Computed values

Cd2 Se1 Te1 in #115 was studied in PET-MAD-S 1.6+D3(BJ) (machine-learned potential), where its volume equals 31 Å³ per atom. Within GGA-PBE, Pb1 S1 Zr1 in #129 (P = 1 GPa) is found to have a volume of 22 Å³ per atom. C2 Hf1 Ti1 in #166 (ε_biax = -0.75% in the (0001) plane) was studied in PET-OMat-S (machine-learned potential), where its volume equals 11 Å³ per atom. Si1 Sn1 in #40 was studied in MS2, where its volume equals 27 Å³ per atom.